We ran DD-PBE0 on HSE06 geometries on Y on Al's site next to a vacancy of N in wurtzite AlN [P63mc] (charge -2, spin 1/2, about Cs symmetry, nucleus: Al with 3 N at 1.93 to 1.99 Å, 2.84 Å from the atom with the most spin, mean of 2 alike) (remark: the isotropic part lacks core polarization) and found that its isotropic ²⁷Al HFCC is 303 MHz and its ²⁷Al anisotropic hyperfine constant b (A∥ = a + 2b) is 16.2 MHz.